Computed values

Q: What does r²SCAN+rVV10//rev-vdW-DF2 give for the reaction Ni(tmeda)Cl2* → Ni(tmeda)Cl* + Cl* on Ni/Si-terminated NiSi(111) precovered with 2.6 N(CH3)2 per nm² (1.54 nm² cell, tmeda: tetramethylethylenediamine) (remark: the same calculation in rev-vdW-DF2 missed its lab check on clean surfaces' barriers; an adsorbed state may be short-lived; the barrier may be too high, as the path starts above the reactants' lowest state; may be bound too weakly, as this method favours another spin)?
A: The activation energy from the adsorbed reactant is 0.26 eV.

Task: estimate the RPBE on r²SCAN geometries result for Be on Ta's site in Ta2N (P-31m) (remark: not checked against measurements).
Answer: Be impurity formation energy, referenced to bulk Be and bulk Ta 2.06 eV

Task: estimate the PBEsol on r²SCAN geometries result for one impact of a neutral 50 eV Ar atom on HfO2(-111) (monoclinic, clean surface) (75° from the surface normal, b = 1.67 Å from Hf (0.9 Å below top) and b = 1.94 Å from O (0.4 Å below top), T_slab = 0 K, at the peak-force instant of the projectile) (remark: not checked against measurements; one trajectory, not a mean).
Answer: potential energy referenced to the undisturbed surface and a distant projectile 5.46 eV

Task: estimate the r²SCAN result for vanadium (V, which isn't a vacancy) on Al's site in InAl3P4 (P-43m) (an ordered alloy).
Answer: V–P nearest-neighbour bond length for charge +1 2.35 Å, distance of the V atom from the lattice site, charge +1 0.01 Å, V–P nearest-neighbour bond length for charge 0 2.40 Å, distance of the V atom from the lattice site, charge 0 0.01 Å, V–P nearest-neighbour bond length for charge -1 2.43 Å and distance of the V atom from the lattice site, charge -1 0.03 Å

Task: estimate the r²SCAN+rVV10 result for an adatom of Cl on the Se face of free-standing Janus 2H-WSSe monolayer (remark: such values missed their lab check).
Answer: (0/1-) charge transition level above the VBM 0.61 eV, (0/1-) charge transition level below the CBM 1.24 eV and CTL (0/-1) w.r.t. vacuum -5.06 eV

Task: estimate the RPBE at r²SCAN's lattice result for the (Mg_Si–P_C) defect complex in 4H-silicon carbide (4H polytype, charge +1, nearly C3v symmetry, local vibrational mode: the highest of 3, mostly of atoms other than the defect's Mg, 2-fold degenerate, in a phonon gap) (remark: its lab check passed, but had no case like this; the ground state's spin is unsure).
Answer: ω_harm (96-site cell, 1 k-point) 703 1/cm

Task: estimate the HSE06 result for the (Ca_Al–Ca_Al) defect complex in aluminum nitride (AlN) (charge 0, spin 1, about C1 symmetry, nucleus: N with 3 Al at 1.90 to 1.95 Å and 1 Ca at 2.19 Å, 3.4 Å from the atom with the most spin).
Answer: ¹⁴N A-tensor eigenvalue of smallest magnitude -5.58 MHz, ¹⁴N principal hyperfine coupling constant (middle by magnitude) -5.71 MHz, largest-magnitude principal value of the ¹⁴N hyperfine tensor 47.5 MHz and core-polarization contribution to the ¹⁴N isotropic hyperfine coupling constant -17.6 MHz

Task: estimate the r²SCAN with semicore states result for an In atom (bonded to 5 O at 2.07 to 2.25 Å) in amorphous InGaO_x (In/Ga = 2/1) (melt-quench model no. 6, without defects) (remark: such values missed their lab check, which had only other elements; a learned potential made the glass; the sign means little, as η is near 1).
Answer: indium-115 quadrupolar coupling C_Q -185 MHz

Q: What does HSE06 give for a Mo_Sb center in orthorhombic antimony sulfide (at the 4c position, 5 × S at ⟨d⟩ = 2.70 Å) (remark: the carriers may be the host's own; a further charge may be stable)?
A: The lowest value of q among the stable charge states is -2 e.

Task: estimate the LC-ωPBE-D3(BJ)/SMD//B3LYP-D4 result for the reaction of TiF3-NH2 (a model cluster for the oxidized titanium nitride surface) with H2O2 in water that breaks the Ti–N bond without O–O cleavage (3 extra explicit H2O, [etchant] = 1 M, incoming ligand coordinates to the metal first) (remark: this method missed its lab check; includes the metal's uptake of water; the metal may hold too few waters).
Answer: reactant-complex free energy at 25 °C, referenced to the free reactants -95.9 kJ mol⁻¹, relative Gibbs energy of intermediate 1 (bond intact, new group other than H2O on the metal center, 25 °C, separated reactants = 0) -86.3 kJ mol⁻¹, ΔG‡ of TS2 (3 H transfers) measured from the separated reactants at 25 °C -66.4 kJ mol⁻¹, G(INT2) − G(separated reactants) at 25 °C (bond intact, new non-aqua ligand on the metal) -109.0 kJ mol⁻¹, free energy of the third transition state (Ti-N bond breaking with hydrogen transfer) with respect to the isolated reactants at 25 °C -65.0 kJ mol⁻¹ and ΔG of the product complex vs. separated reactants (25 °C) -131.5 kJ mol⁻¹

Task: estimate the HISS + one-dimensional multiphonon theory with HSE06 coupling result for a Rh_Hf center in HZO (HfZrO4) (Pc) (N↑ − N↓ equivalent to 0 μB at q = -3 and 1 μB at q = -4, higher-lying local minimum at q = -3) (remark: it has rearranged away from the named sites; a lower electronic state was found; one charge is never the lowest (negative U); the repulsion is overstated; such values missed their lab check badly, and real capture can be far faster).
Answer: electron capture cross-section σn at 300 K via direct multiphonon emission, defect charge q = -3 before capture 2e-21 cm²

Task: estimate the ωB97M-V/SMD//B3LYP-D4 result for the first transition state in the aqueous cleavage of the Si-N bond of Si(OH)3-N(SiH3)2 (a cluster model of silicon nitride) by water (helped by acetic acid) (3 further explicit waters, etchant at 1 mol/L, associative path; at this point: Si-O forms).
Answer: Si(central)–N(leaving) Wiberg index 0.50, IAO charge on the central Si atom 1.86 e, IAO partial charge of the leaving nitrogen atom -1.11 e and Wiberg bond index of the forming Si–O bond 0.20

Q: What does r²SCAN give for zinc blende GaN co-doped with 16.7% Be and 16.7% Zr on the cation sites (relaxed lattice parameters and positions (zero stress), one Ga32Be8Zr8N48 SQS, no configurational averaging) (remark: not checked against measurements)?
A: The a-axis length is 4.501 Å.

Q: What does r²SCAN+rVV10 give for a C atom (bonded to 3 H and C; one of 2 alike) of intact adsorbed acetylacetone (enol) on clean bixbyite In2O3(111) surface (at a coverage of 0.56/nm²) (remark: at best metastable, as a reacted form is lower)?
A: The C-H bond distance is 1.09 Å, the C–C bond length is 1.51 Å and the perpendicular height above the outermost heavy atom of the adsorbate-free substrate is 2.3 Å.

Q: What does HSE06+rVV10 on r²SCAN+rVV10 geometries give for Cd adatom on free-standing 1L 1H-MoSe2 with one top-face Se atom exchanged for O (as adsorbed, incident from above, supercell with 81 atoms in the sheet)?
A: The HOMO level, with the atom-side vacuum level as zero is -5.47 eV and the ε_LUMO relative to E_vac on the atom's side is -3.97 eV.

Task: estimate the r²SCAN on r²SCAN+rVV10 geometries result for a freestanding ZrO2 membrane with (001) faces and 6 cation layers, derived from the monoclinic P21/c polymorph (bare 2×1 supercell of 54 Å² with 1 Ge substituting for Zr, dopants in cation layer 2 from the surface) (remark: not checked against measurements).
Answer: solution energy E_sol of Ge from rutile-type GeO2, with release of monoclinic ZrO2 0.308 eV per Ge and Δ(E_vac,near − E_vac,far) on doping (faces near to and far from the dopants) 0.14 eV

Q: What does PBE0-D3(BJ)/SMD//B3LYP-D4 give for the aqueous cleavage of the Si-Si bond of SiF3-SiH2CH3 (a cluster model of carbon-doped silicon) by OH⁻ (3 further explicit waters, etchant at 1 mol/L, associative path) (remark: this method missed its lab check; the change with temperature is unreliable)?
A: The log10(k_Eyring/s⁻¹) per bond at 80 °C with 1 mol/L etchant is -1.1.

Task: estimate the LAK on r²SCAN geometries result for an O atom (bonded to 1 Ga and 3 Zn; 3.96 Å from the defect) at an O vacancy with one H 3.8 Å away (charge -1; as H on metal; the missing O was bonded to 1 In, 1 Ga and 2 Zn; the metals nearest to the vacant site are Zn at 1.6 Å, In at 1.6 Å, Zn at 2.1 Å, Zn at 2.4 Å and Ga at 2.9 Å) in amorphous In-Ga-Zn oxide (In:Ga:Zn = 1:1:4) (remark: such values missed their lab check; a learned potential made the glass; it may ionize in a larger cell; metals trap two of the electrons, and in HSE06 such forms are almost never as stable as charge +1).
Answer: C_Q (e²qQ/h) of ¹⁷O -2.94 MHz

Q: What does DD-PBE0 on HSE06 geometries give for the (C_O–Li_Ga) defect complex in β-gallium(III) oxide (C2/m) (charge +1, spin 1/2, on the Ga site with 6 O at a mean 2.00 Å and the O site with 4 Ga at a mean 2.01 Å, about Cs symmetry, nucleus: O with 4 Ga at 1.85 to 2.09 Å, 3.87 Å from the atom with the most spin, mean of 2 alike) (remark: this charge is never the stable one)?
A: The ¹⁷O A_iso is -4.29 MHz, the anisotropic ¹⁷O hyperfine coupling constant b (A∥ = a + 2b) is -0.97 MHz, the ¹⁷O quadrupolar coupling constant CQ is -2.81 MHz and the atomic spin population (Voronoi partitioning) is 0.005 electrons.

Task: estimate the r²SCAN result for the (N_O–Va_La) defect complex in A-lanthana (charge +1, at a 4-fold site of O, C1 symmetry, local vibrational mode: the 2nd highest of 3, an asymmetric O-N-O stretch) (remark: its lab check passed, but had no case like this).
Answer: harmonic vibrational frequency 827 1/cm and ν̃_harm (¹⁴N → ¹⁵N at the defect's N) 811 1/cm

Q: What does r²SCAN give for an interstitial C atom at the Σ5 (310)[001] symmetric tilt boundary of fluorite-structured CoSi2 (area per solute atom of 0.89 nm²) (remark: not checked against measurements; it's nearly two separate defects in one place; may depend strongly on the coverage; the host has moments that may be an artifact; the fracture surfaces are metastable)?
A: The free-surface segregation energy from its most stable form, which pushes one Co off its site into an interstice, in bulk CoSi2 (negative if bound) (solute left where the cleavage finds it) is -1.78 eV.

Q: What does GGA-PBEsol give for the band of the bend of OH bonded to Si (mixed with the Si-O stretch of OH bonded to Si; 3 modes per cell) at the reacting site after the step O-HfCl3* + O → O-HfOCl2* + Cl (earlier: HfCl4 binds at O-H and loses Cl as HCl) on α-cristobalite SiO2(101) with 4.9 single silanols per nm² (1.6 nm² cell) (remark: not checked against measurements; the product may have lower forms)?
A: The infrared band strength per cell for out-of-plane polarisation is 190 km/mol.

Task: estimate the rev-vdW-DF2 result for Al(CH3CH(CH2)CH3)(dmap) adsorbed on Al/Cu-terminated θ-CuAl2(101) (dmap: 1-dimethylamino-2-propoxide).
Answer: sum of net atomic Bader charges over the adsorbate 0.31 e, ΔΦ upon adsorption (1 adsorbate per 1.88 nm²) -1.17 eV and upper end of the adsorbate's harmonic vibrational spectrum 3058 1/cm

Q: What does r²SCAN-D4//ωB97X-D3(BJ) give for the product-side complex on the gas-phase ligand-exchange pathway from ScBr3 + In(CH3)3 to Sc(CH3)Br2 + In(CH3)2Br (spin singlet) (remark: not checked against measurements)?
A: The H(298 K) − ΣH(free reactants, 298 K) is -133.0 kJ mol⁻¹.

Task: estimate the rev-vdW-DF2//r²SCAN+rVV10 result for the ligand transfer F* + GaCl3 → Cl* + GaFCl2, which hands Cl to a top Zn atom (originally bonded to 5 F) on ZnF2 (110) (in-plane supercell area: 1.65 nm2) (remark: not checked against measurements).
Answer: energy of the deepest minimum found relative to the separated reactants -1.84 eV and reaction energy from the most stable bound state found to the separated products 1.89 eV

Q: What does r²SCAN+rVV10//rev-vdW-DF2 give for NH2 adsorbed on Ir(211) precovered with 1.6 (MeCp) per nm² (1.82 nm² cell) (remark: the same calculation in rev-vdW-DF2 missed its lab check on clean surfaces; the clean surface's cell may differ in width)?
A: The ΔΔE_ads vs. clean surface (positive = weaker binding) is 0.19 eV.

Q: What does PBEsol at r²SCAN's lattice give for F on O's site next to interstitial H in wurtzite BeO (P63mc) (charge 0, Cs symmetry)?
A: The mean H–Be distance (defect H to 2 Be neighbours) is 1.393 Å and the mean F–Be distance (defect F to 2 Be neighbours) is 1.573 Å.

Task: estimate the HSE06 result for Pt on Si's site next to Se on Si's site in diamond cubic Si (Fd-3m) (charge 0, spin 1, about C3v symmetry, nucleus: Si with 3 Si at 2.34 to 2.36 Å and 1 Se at 2.42 Å, 3.92 Å from the atom with the most spin, mean of 3 alike) (remark: the ground state is unsure; sensitive to the k-mesh; rough, as it's sensitive to the k-mesh; the isotropic part lacks core polarization).
Answer: ²⁹Si a_iso -4.25 MHz and b(²⁹Si) (A∥ = a + 2b) -0.83 MHz

Q: What does r²SCAN give for a Zn atom (bonded to 4 O; 3.53 Å from the defect) (the higher in shift of 2 such) at an O vacancy holding one H (charge -1; as H on metal; the missing O was bonded to 2 Ga and 1 Zn; nearest metals Ga at 1.7 Å, Ga at 2.0 Å, Zn at 2.2 Å, Ga at 3.6 Å and Ga at 3.6 Å) in amorphous Ga-Zn oxide (Ga:Zn = 1:1) (remark: not checked against measurements; a learned potential made the glass; metals trap two of the electrons; without the cell's charged background, about 0.2 eV higher per unit of positive charge; with the core hole its sign may differ)?
A: The initial-state Zn 1s core-level binding energy shift relative to the Zn average in the defect-free film is -0.29 eV and the Zn 1s BE shift (initial state only, same atom, defective minus pristine) is -0.06 eV.

Task: estimate the transition-state theory on r²SCAN+rVV10 result for isolated Mo_ad on Au(111) (biaxial tension, ε = 1.5%) (remark: not checked against measurements; the prefactor is assumed, and may be tenfold off).
Answer: atomic exchange rate per path, adatom with surface atom, at 25 °C 480 s⁻¹, atomic exchange rate per path, adatom with surface atom, at 100 °C 41000 s⁻¹, atomic exchange rate per path, adatom with surface atom, at 250 °C 6.5e+06 s⁻¹ and atomic exchange rate per path, adatom with surface atom, at 400 °C 1.1e+08 s⁻¹

Q: What does optB88-vdW//rev-vdW-DF2 give for adsorbed H2O → adsorbed OH + adsorbed H on Ru(10-15) bearing 1.2 adsorbed chd per nm² (1.69 nm² cell, chd: 1,3-cyclohexadiene) (remark: the same calculation in rev-vdW-DF2 missed its lab check on clean surfaces' barriers; the clean surface's cell may differ in width)?
A: The change in transition-state energy from the clean surface, with both energies relative to the gas is 0.24 eV.

Q: What does PBEsol on r²SCAN+rVV10 geometries give for a freestanding (0001)-oriented film of wurtzite AlN (P63mc, 7 cation layers thick) (2 × 2, OH⁻ and H⁺ adsorbed on the positive and negative faces respectively, 3 of each per cell, 1 Ga for Al per 33 Å² cell in the middle layers) (remark: not checked against measurements)?
A: The solution energy (taking up wurtzite GaN and giving off wurtzite AlN) is 0.039 eV per Ga.